DFT results

With DFT-r2SCAN, we obtain for the 155Gd Mössbauer spectrum of cubic Laves phase Pt2Gd a Gd IS (vs. SmPd3 source) of 0.24 mm/s and a Gd quadrupole coupling constant of 0.00 mm/s. Calculations on the 155Gd Mössbauer spectrum of Gd2Ir3Al9 intermetallic in #63 with DFT-r2SCAN yield a Gd IS (vs. SmPd3 source) of 0.54 mm/s, a Gd quadrupole coupling constant of -1.13 mm/s, a V_zz(Gd) of -2.58 ×10²¹ V/m² and an asymmetry parameter η of the Gd EFG tensor of 0.58. Calculations on the 155Gd Mössbauer spectrum of GdThTe4 (gadolinium thorium telluride) in #44 with r2SCAN+rVV10 yield a Gd IS (vs. SmPd3 source) of 0.61 mm/s, a Gd quadrupole coupling constant of 2.00 mm/s, a V_zz(Gd) of 4.55 ×10²¹ V/m² and an asymmetry parameter η of the Gd EFG tensor of 0.49. With DFT-r2SCAN, we obtain for the 155Gd Mössbauer spectrum of HoGdO2Se in #156 a Gd IS (vs. SmPd3 source) of 0.51 mm/s, a Gd quadrupole coupling constant of -0.25 mm/s, a V_zz(Gd) of -0.58 ×10²¹ V/m² and an asymmetry parameter η of the Gd EFG tensor of 0.02. Calculations on the 155Gd Mössbauer spectrum of Gd2Pd2In intermetallic in #127 with DFT-r2SCAN yield a Gd IS (vs. SmPd3 source) of 0.26 mm/s, a Gd quadrupole coupling constant of 2.70 mm/s, a V_zz(Gd) of 6.13 ×10²¹ V/m² and an asymmetry parameter η of the Gd EFG tensor of 0.03. Calculations on the 155Gd Mössbauer spectrum of GdCrSO6 in P-31c with DFT-r2SCAN yield a Gd IS (vs. SmPd3 source) of 0.56 mm/s, a Gd quadrupole coupling constant of -6.45 mm/s, a V_zz(Gd) of -14.7 ×10²¹ V/m² and an asymmetry parameter η of the Gd EFG tensor of 0.00. With r2SCAN+rVV10, we obtain for the 155Gd Mössbauer spectrum of C5H9GdN2O8 in #20 a Gd IS (vs. SmPd3 source) of 0.58 mm/s, a Gd quadrupole coupling constant of 4.12 mm/s, a V_zz(Gd) of 9.36 ×10²¹ V/m² and an asymmetry parameter η of the Gd EFG tensor of 0.62. With DFT-r2SCAN, we obtain for the 155Gd Mössbauer spectrum of GdCr3(BO3)4 in R32 a Gd IS (vs. SmPd3 source) of 0.56 mm/s, a Gd quadrupole coupling constant of -3.78 mm/s, a V_zz(Gd) of -8.59 ×10²¹ V/m² and an asymmetry parameter η of the Gd EFG tensor of 0.00. With DFT-r2SCAN, we obtain for the 155Gd Mössbauer spectrum of CaCu5-type Fe5Gd in #191 a Gd IS (vs. SmPd3 source) of 0.25 mm/s, a Gd quadrupole coupling constant of 6.32 mm/s, a V_zz(Gd) of 14.4 ×10²¹ V/m² and an asymmetry parameter η of the Gd EFG tensor of 0.00. Calculations on the 155Gd Mössbauer spectrum of CsGdMnSe3 in Cmcm with r2SCAN+rVV10 yield a Gd IS (vs. SmPd3 source) of 0.52 mm/s, a Gd quadrupole coupling constant of 2.84 mm/s, a V_zz(Gd) of 6.45 ×10²¹ V/m² and an asymmetry parameter η of the Gd EFG tensor of 0.45. With DFT-r2SCAN, we obtain for the 155Gd Mössbauer spectrum of Gd2W4O15 (gadolinium tungsten oxide) in #14 a Gd IS (vs. SmPd3 source) of 0.57 mm/s, a Gd quadrupole coupling constant of 3.49 mm/s, a V_zz(Gd) of 7.93 ×10²¹ V/m² and an asymmetry parameter η of the Gd EFG tensor of 0.40. Calculations on the 155Gd Mössbauer spectrum of CsGdMgS3 in Cmcm with r2SCAN+rVV10 yield a Gd IS (vs. SmPd3 source) of 0.50 mm/s, a Gd quadrupole coupling constant of 4.22 mm/s, a V_zz(Gd) of 9.60 ×10²¹ V/m² and an asymmetry parameter η of the Gd EFG tensor of 0.58. Calculations on the 155Gd Mössbauer spectrum of gadolinium tungstate in #60 with DFT-r2SCAN yield a Gd IS (vs. SmPd3 source) of 0.54 mm/s, a Gd quadrupole coupling constant of 1.90 mm/s, a V_zz(Gd) of 4.31 ×10²¹ V/m² and an asymmetry parameter η of the Gd EFG tensor of 0.28. Calculations on the 155Gd Mössbauer spectrum of GdPdAuSi2 (gadolinium palladium gold silicide) in #119 with DFT-r2SCAN yield a Gd IS (vs. SmPd3 source) of 0.63 mm/s, a Gd quadrupole coupling constant of 0.35 mm/s, a V_zz(Gd) of 0.80 ×10²¹ V/m² and an asymmetry parameter η of the Gd EFG tensor of 0.05. Calculations on the 155Gd Mössbauer spectrum of GdAg2InO4 (gadolinium silver indium oxide) in #164 with DFT-r2SCAN yield a Gd IS (vs. SmPd3 source) of 0.47 mm/s, a Gd quadrupole coupling constant of 7.18 mm/s, a V_zz(Gd) of 16.3 ×10²¹ V/m² and an asymmetry parameter η of the Gd EFG tensor of 0.00. With DFT-r2SCAN, we obtain for the 155Gd Mössbauer spectrum of SrGdFe4C4 in P4/mmm a Gd IS (vs. SmPd3 source) of 0.55 mm/s, a Gd quadrupole coupling constant of -6.99 mm/s, a V_zz(Gd) of -15.9 ×10²¹ V/m² and an asymmetry parameter η of the Gd EFG tensor of 0.02. With DFT-r2SCAN, we obtain for the 155Gd Mössbauer spectrum of GdRuB2 (gadolinium ruthenium boride) in #62 a Gd IS (vs. SmPd3 source) of 0.34 mm/s, a Gd quadrupole coupling constant of 4.47 mm/s, a V_zz(Gd) of 10.1 ×10²¹ V/m² and an asymmetry parameter η of the Gd EFG tensor of 0.49. With r2SCAN+rVV10, we obtain for the 155Gd Mössbauer spectrum of RbGdCdS3 (rubidium gadolinium cadmium sulfide) in #63 a Gd IS (vs. SmPd3 source) of 0.52 mm/s, a Gd quadrupole coupling constant of 3.89 mm/s, a V_zz(Gd) of 8.83 ×10²¹ V/m² and an asymmetry parameter η of the Gd EFG tensor of 0.69. Calculations on the 155Gd Mössbauer spectrum of Gd3Rh2Cd3 intermetallic in #189 with DFT-r2SCAN yield a Gd IS (vs. SmPd3 source) of 0.24 mm/s, a Gd quadrupole coupling constant of 5.29 mm/s, a V_zz(Gd) of 12.0 ×10²¹ V/m² and an asymmetry parameter η of the Gd EFG tensor of 0.08. Calculations on the 155Gd Mössbauer spectrum of GdTa4O12 (gadolinium tantalum oxide) in #6 with DFT-r2SCAN yield a Gd IS (vs. SmPd3 source) of 0.61 mm/s, a Gd quadrupole coupling constant of 4.70 mm/s, a V_zz(Gd) of 10.7 ×10²¹ V/m² and an asymmetry parameter η of the Gd EFG tensor of 0.07. Calculations on the 155Gd Mössbauer spectrum of LiGdO2 (lithium gadolinium oxide) in #62 with DFT-r2SCAN yield a Gd IS (vs. SmPd3 source) of 0.47 mm/s, a Gd quadrupole coupling constant of 3.32 mm/s, a V_zz(Gd) of 7.54 ×10²¹ V/m² and an asymmetry parameter η of the Gd EFG tensor of 0.70. Calculations on the 155Gd Mössbauer spectrum of CeGdCl3 (cerium gadolinium chloride) in #12 with DFT-r2SCAN yield a Gd IS (vs. SmPd3 source) of 0.55 mm/s, a Gd quadrupole coupling constant of -1.72 mm/s, a V_zz(Gd) of -3.90 ×10²¹ V/m² and an asymmetry parameter η of the Gd EFG tensor of 0.43. Calculations on the 155Gd Mössbauer spectrum of NaGd2F7 (sodium gadolinium fluoride) in #166 with DFT-r2SCAN yield a Gd IS (vs. SmPd3 source) of 0.61 mm/s, a Gd quadrupole coupling constant of -7.19 mm/s, a V_zz(Gd) of -16.3 ×10²¹ V/m² and an asymmetry parameter η of the Gd EFG tensor of 0.00. Calculations on the 155Gd Mössbauer spectrum of Gd2TeI2 in R-3m with r2SCAN+rVV10 yield a Gd IS (vs. SmPd3 source) of 0.74 mm/s, a Gd quadrupole coupling constant of 0.49 mm/s, a V_zz(Gd) of 1.11 ×10²¹ V/m² and an asymmetry parameter η of the Gd EFG tensor of 0.97.